DFT results

Within r2SCAN+SOC, HfTiSn (P-62m) is found to have an electronic density of states near the Fermi level (within about 0.4 eV) of 0.630 states/eV per atom.